CuLa2KS4 [No. 63] | r2SCAN+rVV10 | elastic constant (C44) 20.0 GPa | elastic constant (C55) 26.8 GPa | elastic constant (C66) 34.9 GPa